With r2SCAN (VASP), we obtain for B on Ge's site at the extrinsic stacking fault on (111) in Ge [Fd-3m] (charge 0, with its carrier, as in a heavily doped crystal, relative to its site in the bulk) (remark: not checked against measurements) an E_site at d = 1.2 Å from the fault center (cubic layer) of 0.003 eV, a segregation energy in a hexagonally stacked layer 2.0 Å from the fault centre of 0.050 eV, a segregation energy in a hexagonally stacked layer 4.5 Å from the fault centre of 0.056 eV, an E_site at d = 5.3 Å from the fault center (cubic layer) of 0.008 eV and an E_site at d = 8.6 Å from the fault center (cubic layer) of -0.003 eV.
Calculations on Ge on As's site at the extrinsic stacking fault on (111) in GaAs [F-43m] (charge -1, relative to its site in the bulk on the polar fault's lower-energy side) with HSE06 on r2SCAN geometries (VASP) (remark: not checked against measurements; uncertain by about 0.005 eV from the potential step across the fault) yield a relative energy of the site with local cubic stacking 1.2 Å from the fault midplane on the cation-face side of 0.010 eV, an E_site (hexagonal stacking, 2.0 Å from the fault midplane toward the anion face) of 0.014 eV and an E_site (cubic stacking, 5.3 Å from the fault midplane toward the anion face) of 0.006 eV.
Calculations on substitutional C on the Si site at the (111) intrinsic stacking fault in Si [Fd-3m] (charge state 0, relative to its bulk site) with HSE06 on r2SCAN geometries (VASP) (remark: not checked against measurements) yield a segregation energy in a hexagonally stacked layer 0.4 Å from the fault centre of 0.043 eV, a segregation energy in a hexagonally stacked layer 2.8 Å from the fault centre of 0.061 eV and an E_site at d = 3.6 Å from the fault center (cubic layer) of 0.000 eV.
Calculations on substitutional Sc on the Ga site at the (111) intrinsic stacking fault in GaP [F-43m] (charge state 0, relative to its bulk site) with r2SCAN (VASP) (remark: not checked against measurements) yield a site energy ΔE in a hexagonal (h) stacking environment, 0.4 Å from the centre of the planar defect towards the cation-terminated face of -0.115 eV, an E_site (hexagonal stacking, 2.8 Å from the fault midplane toward the anion face) of -0.053 eV, a relative energy of the site with local cubic stacking 3.6 Å from the fault midplane on the cation-face side of -0.070 eV, an E_site (cubic stacking, 5.9 Å from the fault midplane toward the anion face) of 0.001 eV and a relative energy of the site with local cubic stacking 9.9 Å from the fault midplane on the cation-face side of -0.001 eV.